PBEsol predicts that a freestanding sheet of mercury diiodide has a calculated energy gap of 1.95 eV.

PBEsol predicts that ordered Hf0.25Ti0.75O2 in Cmmm ((001) biaxial strain, ε_∥ = +1%, ε_⊥ = 0) has a calculated energy gap of 1.94 eV.

PBE gives Ti2VTa2C5 in R-3m a calculated energy gap of 0.00 eV.

r2SCAN gives PtSTe in P-6m2 (keeping the WSTe lattice) a calculated energy gap of 0.00 eV.

r2SCAN gives ordered Mg0.5Zn0.5O in Pmc2_1 (+1.6% strain along [100], no Poisson relaxation) a calculated energy gap of 2.62 eV. Experiment gives Mg0.5Zn0.5O (alloy) a band gap of 4.5 eV (film).

PBE+SOC predicts that B8 baria has a calculated energy gap of 2.38 eV. Measurements on BaO (cubic, Fm-3m) find a band gap of 3.8 eV (300 K).

HSE06 gives PbSi7C8 in P3m1 (P = 10 GPa) (remark: doubtful: the step to a band edge, which was taken from another method's bands, may not hold here) a calculated energy gap of 0.78 eV.

WC gives a freestanding sheet of stannous sulfide a calculated energy gap of 1.24 eV.

WC gives HfV in P-6m2 a calculated energy gap of 0.00 eV.

GLLB-SC predicts that GeSiN2O in Cm (+3% (001) biaxial strain) has a calculated energy gap of 5.63 eV.

PBE gives wurtzite gallium mononitride in P6_3mc (+1.5% [11-20] uniaxial strain) a calculated energy gap of 1.87 eV. As measured, unstrained GaN (wurtzite, P63mc) has a band gap of 3.3 eV.

PBE+D3 gives BAlSb2 in P3m1 a calculated energy gap of 0.00 eV.